Q: What does HSE06 give for a neutral As-on-Pd antisite defect (As_Pd) (site 3 of 3) in As3 La2 Pd4 Te1 (P-4m2) (30-atom cell, μi = μi(pure element)) (remark: doubtful: it includes the strain energy of another functional's geometry)?
A: The defect formation energy is 2.0 eV.

Q: What does PET-MAD-S 1.6 (machine-learned potential) give for a neutral Sr vacancy in SrZn4Ge3 (P4/mmm) (32-atom cell, from the pure elements)?
A: The defect formation energy is 2.6 eV.

Q: What does MS0 give for the neutral Se vacancy (V_Se) (4-fold site) in Cr3 Se4 (P-1) (Cr-rich limit, 28-atom supercell) (remark: doubtful: it includes the strain energy of another functional's geometry)?
A: The defect formation energy is 1.0 eV.

Q: What does HSE06 give for a neutral Nb-on-Hf antisite defect (Nb_Hf) (next to 2 C and 4 N) in C1 Hf2 N3 Nb2 (P4/mmm) (32-atom cell, μi = μi(pure element)) (remark: doubtful: it includes the strain energy of another functional's geometry)?
A: The defect formation energy is 1.0 eV.

Task: estimate the PBEsol result for a neutral Zn-on-Cu antisite (site 1 of 4) in Cu9ZnGa2 (P4/mmm) (48-atom cell, from the pure elements).
Answer: defect formation energy 0.0 eV

Q: What does BLYP give for a neutral Ga-on-Sc antisite defect (Ga_Sc) (next to 3 C) in C1 Ga2 N1 Sc4 (P-3m1) (32-atom cell, μi = μi(pure element)) (remark: doubtful: it includes the strain energy of another functional's geometry)?
A: The defect formation energy is 2.0 eV.

Task: estimate the HSE06 result for the neutral In vacancy (V_In) in In2 N1 Sc6 (Fm-3m) (36-atom cell, μi = μi(pure element)) (remark: doubtful: it includes the strain energy of another functional's geometry).
Answer: defect formation energy 3.9 eV

Q: What does SOGGA11 give for the neutral Cu vacancy (V_Cu) in Ba1 Cu1 Sr2 (R3m) (28-atom cell, μi = μi(pure element)) (remark: doubtful: it includes the strain energy of another functional's geometry)?
A: The defect formation energy is -0.4 eV.

Q: What does HSE06 give for the neutral Al vacancy (V_Al) (site 3 of 3) in Al9 Mg5 (R-3m) (Mg-rich limit, 56-atom supercell) (remark: doubtful: it includes the strain energy of another functional's geometry)?
A: The defect formation energy is 0.5 eV.

Q: What does PBEsol give for the neutral O interstitial (O_i) in Al1 Fe3 (Fm-3m) (Al-rich limit, 32-atom supercell)?
A: The defect formation energy is -0.7 eV.

Task: estimate the AM05 result for the neutral H interstitial (H_i) in N3 Zr4 (C2/m) (Zr-rich limit, 42-atom supercell) (remark: doubtful: it includes the strain energy of another functional's geometry).
Answer: defect formation energy -0.8 eV

Q: What does HSE06 give for a neutral Nb-on-Ta antisite defect (Nb_Ta) (site 2 of 2) in Nb5 P8 Ta3 (P1) (32-atom cell, μi = μi(pure element)) (remark: doubtful: it includes the strain energy of another functional's geometry)?
A: The defect formation energy is -0.2 eV.

Task: estimate the TM result for the neutral Pb vacancy (V_Pb) (site 1 of 2) in Hf1 O6 Pb2 Sn1 (R3) (30-atom cell, μi = μi(pure element)).
Answer: defect formation energy 4.5 eV

Q: What does PBEsol give for the neutral Ge vacancy (V_Ge) (site 7 of 9) in Ge9 Si6 Sn1 (R3m) (48-atom cell, μi = μi(pure element)) (remark: doubtful)?
A: The defect formation energy is 2.2 eV.

Q: What does HSE06+D3(BJ) give for a neutral Zn interstitial (Zn_i) in Cd2 O6 Sn3 Zn1 (Cm) (24-atom cell, μi = μi(pure element)) (remark: doubtful: it includes the strain energy of another functional's geometry)?
A: The defect formation energy is 1.2 eV.

Task: estimate the r²SCAN result for a neutral O interstitial (O_i) in Ag1 Al1 O2 (I-42d) (32-atom cell, μi = μi(pure element)).
Answer: defect formation energy 1.4 eV

Q: What does PBEsol give for a neutral B-on-Al antisite defect (B_Al) in Al1 B1 N1 P1 (Pmc2_1) (64-atom cell, μi = μi(pure element)) (remark: doubtful: the cell isn't fully relaxed)?
A: The defect formation energy is 1.6 eV.

Task: estimate the HSE06 result for the neutral In vacancy (V_In) (site 2 of 2) in Al2 In1 Sb3 (Pm) (24-atom cell, μi = μi(pure element)) (remark: doubtful: it includes the strain energy of another functional's geometry).
Answer: defect formation energy 3.2 eV

Task: estimate the r²SCAN result for the neutral Te vacancy (V_Te) in H4 La2 Te1 (R-3m) (49-atom cell, μi = μi(pure element)).
Answer: defect formation energy 4.0 eV

Task: estimate the PBEsol result for a neutral Se interstitial (Se_i) in Cd6 S2 Se3 Te1 (P3m1) (48-atom cell, μi = μi(pure element)).
Answer: defect formation energy 1.4 eV

Task: estimate the SevenNet-l3i5 (machine-learned potential) result for a neutral Al-on-As antisite defect (Al_As) (next to 2 Al and 2 In) in Al4 As3 In1 P2 (I-4m2) (30-atom cell, μi = μi(pure element)).
Answer: defect formation energy 2.2 eV

Task: estimate the HSE06 result for a neutral P-on-Ga antisite (site 7 of 8) in Ga8P5Sb3 (Pm) (32-atom cell, from the pure elements) (remark: doubtful: it includes the strain energy of another functional's geometry).
Answer: defect formation energy 2.0 eV

Q: What does rev-vdW-DF2 give for a neutral Zn-on-Cd antisite (site 1 of 3) in Cd3Zn3STe5 (P1) (24-atom cell, from the pure elements) (remark: doubtful: it includes the strain energy of another functional's geometry)?
A: The defect formation energy is -0.1 eV.

Q: What does SCAN+rVV10 give for a neutral F vacancy in KGeF2Cl (P21/m) (40-atom cell, from the pure elements) (remark: doubtful: it includes the strain energy of another functional's geometry)?
A: The defect formation energy is 5.0 eV.